cubic perovskite MoO₃Sr, at 2 GPa by LDA -> density of electronic states g(E) within roughly 0.2 eV on either side of the Fermi level 0.331 states/eV per atom
CuN₂RbV (P4̄m2) by vdW-DF-cx -> density of electronic states g(E) within roughly 0.2 eV on either side of the Fermi level 0.373 states/eV per atom, spin polarisation in the vicinity of the Fermi level 62.79 %, max. atomic spin moment ms 0.955 μB